Crystal	Symmetry	experimental value	Theory	Remark	Result
tetragonal ErPr2Si2(310) slab	P4/mbm, No. 127	-	r2SCAN	-	surface energy 1.19 J/m²
tetragonal Cr4V11	P4_2/mnm, No. 136	-	r2SCAN	-	volume 12.9 Å³ per atom
TiWB	C2/m	-	r2SCAN	-	volume 12.2 Å³ per atom
hexagonal perovskite NiBaO3	-	-	r2SCAN	-	density 6.13 g/cm³; energy above competing phases -106 meV/atom; cohesive energy 5.00 eV/atom
hexagonal RuV2N	P6_3/mmc, No. 194	-	r2SCAN	-	volume 11.1 Å³ per atom
rhombohedral WZnMg2O6	R3, No. 146	-	evGW0	-	calculated band gap 5.60 eV
monoclinic BiSb7Te12(001) slab	C2/m, No. 12	-	r2SCAN+rVV10	-	semilocal ionisation energy 4.76 eV; semilocal electron affinity 4.39 eV
hexagonal RuV3Zr2(10-11) slab	P6_3/mmc, No. 194	-	r2SCAN	-	surface energy 2.51 J/m²
orthorhombic TiGeO4	Cmmm, No. 65	-	r2SCAN+rVV10	-	density 5.20 g/cm³; energy above competing phases 13 meV/atom; cohesive energy 6.02 eV/atom
orthorhombic Al2BeSiN4	Pmn2_1, No. 31	-	the study of doping limits (r2SCAN, against HSE06's band edges)	-	p-type doping limit above the valence-band top 2.37 eV; n-type doping limit below the conduction-band bottom 1.97 eV; higher doping limit 2.37 eV
monoclinic CoMgO2	P2_1/m, No. 11	-	r2SCAN+U+rVV10	-	calculated band gap 2.95 eV
orthorhombic Zn2PtSr3	Pnma, No. 62	-	r2SCAN	-	formation energy -0.47 eV per atom
orthorhombic SrTeO4	Pbcn, No. 60	-	r2SCAN+rVV10	-	electrons' distance to the next band at their edge 0.78 eV; holes' least distance to the next band, among the states near their edge 0.00 eV; hole mass in the lightest direction 1.68 mₑ; hole mass in the heaviest direction 22.07 mₑ; distance from the holes' edge to the other spin's 0.00 eV; holes' distance to the next band at their edge 0.01 eV
Fe-langasite TaFe3Sr3Si2O14	-	-	PBE0	-	formation energy -2.71 eV per atom
orthorhombic Al6Re	Cmcm, No. 63	density 5.1 g/cm³ (X-ray)	r2SCAN	-	density 5.17 g/cm³; energy above competing phases 16 meV/atom; cohesive energy 4.35 eV/atom; states at Fermi level 0.20 per eV per atom
monoclinic SnSeS2	P2_1/m, No. 11	-	r2SCAN+rVV10	-	calculated band gap 0.23 eV
triclinic Ti7HfCa32N32	P1, No. 1	-	r2SCANh	-	density 3.28 g/cm³; energy above competing phases 2 meV/atom
tetragonal Al5Rh4Ta	P4/mmm, No. 123	-	r2SCAN	-	shear modulus 109 GPa; Young's modulus 277 GPa
ZnBe2Te3	Cc	-	DD-RSH-CAM with spin-orbit coupling	-	calculated band gap 2.70 eV
hexagonal AgSrP	P6_3/mmc, No. 194	-	HSE06	-	formation energy -0.84 eV per atom
monoclinic UH2Br2	C2/m, No. 12	-	r2SCAN+rVV10	-	largest atomic moment 1.62 μB; magnetisation 0.26 T
orthorhombic TaDy3O7(011) slab	C222_1, No. 20	-	r2SCAN	4f levels left out	semilocal electron affinity 2.50 eV; semilocal ionisation energy 6.52 eV
cubic Yb	Fm-3m, No. 225	density 6.972 g/cm³ (fcc, 298 K), cohesive energy 152.09 kJ/mol (sublimation enthalpy to atoms at 298 K)	r2SCAN	-	density 8.18 g/cm³; cohesive energy 2.02 eV/atom; states at Fermi level 0.754 per eV per atom
TbHg2	P6/mmm	-	r2SCAN+D4	-	formation energy -0.53 eV per atom
tetragonal ZnZr4Si(111) slab	P4/mcc, No. 124	-	r2SCAN	-	surface energy 1.97 J/m²
orthorhombic ZnPd4Si(100) slab	Pnma, No. 62	-	RPBE	-	surface energy 1.16 J/m²
monoclinic Zr2S3	C2/m, No. 12	-	r2SCAN+rVV10	-	magnetic moment 0.00 μB per atom
monoclinic MnGe2Se4	P2_1/m, No. 11	-	r2SCAN+rVV10	-	formation energy -0.38 eV per atom
GaCsS2-mC16	-	-	r2SCAN+rVV10	-	density-of-states mass of the electrons 2.20 mₑ; density-of-states mass of the holes 4.57 mₑ; electrons' least distance to the next band, among the states near their edge 0.21 eV; electron mass in the lightest direction 0.45 mₑ; electron mass in the heaviest direction 6.54 mₑ; distance from the electrons' edge to the other spin's 0.00 eV
hexagonal MgRbF3	-	-	r2SCAN	-	bulk modulus 65 GPa
monoclinic K4SiO4	P2_1/c, No. 14	-	HSE06	-	calculated least direct gap 4.86 eV
tetragonal Al4Fe8Tb(310) slab	I4/mmm, No. 139	-	r2SCAN	-	surface energy 1.99 J/m²